GGA-PBEsol run on ordered InP0.375Sb0.625 (Cm), Cm ordering, 46% unlike pairs finished: E − E(Cm order, 54% unlike pairs) = 15.01 meV/atom